First-principles data

At the PBE+D3 level, LuCu5 (No. 216) shows a density of states within about 0.4 eV of the Fermi level of 0.485 states/eV per atom. According to LDA, a P dopant on a B site (P(B)) (6-fold site) in oP10-FeB4 (6.25% P doping) has a density of states within about 0.4 eV of the Fermi level of 0.426 states/eV per atom. At the AM05 level, an O dopant on a N site (O(N)) (site 1 of 6) in TaW5N6 (No. 156) (16.7% O doping) shows a density of states within about 0.4 eV of the Fermi level of 0.677 states/eV per atom. At the r2SCAN+D3(BJ) level, neutral antisite Ge on the Si sublattice (Ge(Si)) in Ge2SiC (No. 115) (periodic cell with 32 atoms) shows a density of states within about 0.4 eV of the Fermi level of 0.059 states/eV per atom. At the rSCAN level, L12 PdPt3 (remark: doubtful) shows a density of states within about 0.4 eV of the Fermi level of 1.495 states/eV per atom. According to r²SCAN, a neutral vacancy on the Ge sublattice (V(Ge)) in briartite (Cu2FeGeS4) (periodic cell with 32 atoms) (remark: not the ground state) has a density of states within about 0.4 eV of the Fermi level of 0.320 states/eV per atom, a spin polarisation near the Fermi level of 24.39 %, a net spin moment of the cell of 15.79 μB and a largest spin moment on one atom of 3.274 μB. At the r²SCAN level, WMo3Te8 (Pm) shows a density of states within about 0.4 eV of the Fermi level of 0.275 states/eV per atom. According to PBE+D3(BJ), a Hg dopant on an In site (Hg(In)) in InGaPSb (No. 156) (1-in-9 replacement) has a density of states within about 0.4 eV of the Fermi level of 0.186 states/eV per atom. At the BLYP level, ZrW2N3 (No. 36) shows a density of states within about 0.4 eV of the Fermi level of 0.289 states/eV per atom. According to LDA, a neutral vacancy on the Te sublattice (V(Te)) (next to 3 Nb) in NbWTe4 (No. 187) (periodic cell with 24 atoms) has a density of states within about 0.4 eV of the Fermi level of 0.277 states/eV per atom. According to PBEsol, Zr substituting for Hf in Hf3InN4 (Pm-3m) (1 in 24) (remark: doubtful) has a density of states within about 0.4 eV of the Fermi level of 0.350 states/eV per atom. At the optB88-vdW level, IrPtGeSi (No. 26) shows a density of states within about 0.4 eV of the Fermi level of 0.180 states/eV per atom. At the PBEsol level, a neutral interstitial O atom (O(i)) in Ti2Al5 (No. 166) (periodic cell with 28 atoms) shows a density of states within about 0.4 eV of the Fermi level of 0.649 states/eV per atom. At the r2SCAN+SOC level, Zn substituting for Pd in La3Pd3As4 (I-43d) (8.33% Zn) shows a density of states within about 0.4 eV of the Fermi level of 0.683 states/eV per atom. According to r²SCAN, ordered Hf0.5Ti0.5N (No. 10) has a density of states within about 0.4 eV of the Fermi level of 0.368 states/eV per atom. According to LAK, a Zr dopant on a Ti site (Zr(Ti)) in 211 MAX phase Ti2AlC (1-in-16 replacement) has a density of states within about 0.4 eV of the Fermi level of 0.333 states/eV per atom.